Computed values

| Crystal | Method | Remark | Result |
|---|---|---|---|
| hexagonal MnAs(10$\bar{1}$0)/tetragonal TiAlN$_2$(001) [rock salt (100)] interface | r2SCAN+rVV10 | - | work per unit area to separate the interface into two free surfaces 1.52 J/m2; shortest nearest-neighbour distance across the interface 2.53 Å; V$_{CPD}$ 3.18 eV |
| Sn(100) on Sn-ended Zr2SnC(0001) (211 MAX structure) | r2SCAN+rVV10 | - | reversible work per unit area to separate the interface into two free surfaces 1.47 J/m2; adhesion work (no more than twice the surface energy of the metal) 1.19 J/m2; angle of contact 0 deg; interface spacing 2.96 Å |
| rutile RuO$_2$(110)/cubic Li$_3$Sb(110) interface | r2SCAN+rVV10 | this method failed a lab check: work of separation | work per unit area to separate the interface into two free surfaces 2.49 J/m2 |
| orthorhombic YGe(001)/tetragonal TiGa$_3$(001) interface | r2SCAN+rVV10 | - | work per unit area to separate the interface into two free surfaces 2.04 J/m2; shortest nearest-neighbour distance across the interface 2.63 Å; V$_{CPD}$ -1.10 eV |
| cubic TaC(100)/tetragonal Ta$_2$Ni(101) interface | r2SCAN+rVV10 | - | work per unit area to separate the interface into two free surfaces 3.99 J/m2; shortest nearest-neighbour distance across the interface 2.00 Å; V$_{CPD}$ -0.79 eV |
| rhombohedral AlF$_3$(01$\bar{1}$2)/tetragonal SnO$_2$(100) interface | r2SCAN+rVV10 | - | work per unit area to separate the interface into two free surfaces 1.35 J/m2; shortest nearest-neighbour distance across the interface 1.95 Å; interfacial dipole energy 2.04 eV |
| hexagonal C(0001)/hexagonal Ti$_2$AlC(0001) interface | r2SCAN+rVV10 | - | work per unit area to separate the interface into two free surfaces 2.24 J/m2; shortest nearest-neighbour distance across the interface 2.20 Å; V$_{CPD}$ -0.63 eV |
| trigonal Ac$_2$O$_3$(0001)/trigonal CaCd$_2$Sb$_2$(0001) interface | r2SCAN+rVV10 | - | work per unit area to separate the interface into two free surfaces 0.56 J/m2; shortest nearest-neighbour distance across the interface 2.21 Å; interfacial dipole energy -0.58 eV |
| Amm2 BaTiO3(010) on I-42d AgGaS2(101) | r2SCAN+rVV10 | - | work per unit area to separate the interface into two free surfaces 0.80 J/m2; shortest nearest-neighbour distance across the interface 1.85 Å; interfacial dipole energy -1.09 eV |
| α2-Ti$_3$Al(0001)/orthorhombic BaMgF$_4$(010) interface | r2SCAN+rVV10 | this method failed a lab check: work of separation | work per unit area to separate the interface into two free surfaces 0.67 J/m2 |
| Cmcm BaPd(010) on I-42d CuAlS2(101) | r2SCAN+rVV10 | this method failed a lab check: work of separation | work per unit area to separate the interface into two free surfaces 1.09 J/m2 |
| tetragonal CdZnTe$_2$(100) [zincblende (110)]/orthorhombic LaFeO$_3$(100) interface | r2SCAN+rVV10 | - | work per unit area to separate the interface into two free surfaces 0.71 J/m2; shortest nearest-neighbour distance across the interface 1.95 Å; interfacial dipole energy 0.66 eV |
| orthorhombic InGaN$_2$(100) [wurtzite (11-20)]/cubic ZnS(110) interface | r2SCAN+rVV10 | - | work per unit area to separate the interface into two free surfaces 0.83 J/m2; shortest nearest-neighbour distance across the interface 1.93 Å; interfacial dipole energy -1.30 eV |
| rhombohedral SnSb$_2$Te$_4$(0001)/zinc-blende ZnTe(111)B interface | r2SCAN+rVV10 | - | work per unit area to separate the interface into two free surfaces 0.23 J/m2; shortest nearest-neighbour distance across the interface 3.97 Å; interfacial dipole energy 0.09 eV |
| Fm-3m Co2FeSi(110) on I4/mmm Pt2Si(112) | r2SCAN+rVV10 | - | work per unit area to separate the interface into two free surfaces 3.96 J/m2; shortest nearest-neighbour distance across the interface 2.40 Å; V$_{CPD}$ -0.38 eV |
| Pnna SnWO4(010) on I-42d AgAlTe2(101) | r2SCAN+rVV10 | - | work per unit area to separate the interface into two free surfaces 0.35 J/m2; shortest nearest-neighbour distance across the interface 2.40 Å; interfacial dipole energy -0.57 eV |